Calculated properties

Calculations on a dilute Cu solute in Y5Ru2 (C2/c) with r2SCAN meta-GGA (remark: it replaces Ru) yield a dissolution enthalpy under solute-saturated conditions of 0.21 eV and a misfit volume ΔV of 2.2 Å³ per solute atom.
Calculations on a dilute Ca impurity in SeSiZr (P4/nmm) with r2SCAN meta-GGA (remark: it replaces Zr) yield a dissolution enthalpy under solute-saturated conditions of 2.01 eV and a misfit volume ΔV of 7.6 Å³ per solute atom.